Calculated properties

Ba$_{3}$CaSi$_{2}$O$_{9}$ in P-3m1 | GGA-PBEsol | calculated bandgap energy: 0.0 eV
CrRu in Pm-3m | BEEF-vdW | calculated bandgap energy: 0.0 eV
TaMoCo$_{4}$Al$_{2}$ in P4/mmm, +1.5% isotropic strain within the (001) plane | WC | N(E) within ~0.2 eV of E$_{F}$: 0.761 states/eV per atom | spin polarization near the Fermi level: -17.14 % | max. atomic spin moment m$_{s}$: 0.983 μ_B
rutile molybdenum dioxide | GGA-PBEsol (remark: doubtful: the cells may differ in a second way, such as a distortion that only some of them made, so their differences needn't come from the stated change) | magnetization M: 0.6 μ_B/atom
Pb2Ti4O9F2 in C2/m | GGA-PBEsol | hole conductivity effective mass (directional harmonic mean): 2.101 m0
CaLaScCu$_{6}$ in P6/mmm | HSE06 (remark: doubtful: it includes the strain energy of another functional's geometry) | ΔH$_{f}$: -0.1 eV/atom
TlH$_{2}$N in P2$_{1}$/m | r²SCAN-L | CBM effective mass: 0.34 m0
SrFeN$_{2}$ in Cmce, +2.25% isotropic strain within the (100) plane | PET-MAD-S 1.6 (machine-learned potential) | energy relative to the unstrained structure: 9.678 meV atom⁻¹ | direction-averaged in-plane stress σ$_{ip}$ (positive for tension): 4.691 GPa
NiCu7 in I4/mmm | optB86b-vdW | N(E) within ~0.2 eV of E$_{F}$: 0.384 states/eV per atom
RhCo3 in P-6m2 | r²SCAN+rVV10 | magnetization M: 1.5 μ_B/atom
Hf6SiAs2 in P3 | MACE-MPA-0 (machine-learned potential) | incompressibility: 154 GPa
Mg$_{2}$Sc$_{2}$Li in I4/mmm, +3% equibiaxial strain in (100), other strain components zero | r²SCAN | avg. NN distance r$_{NN}$: 3.073 Å | smallest first-neighbour distance of scandium: 3.032 Å | first-shell Sc bond distance (max.): 3.563 Å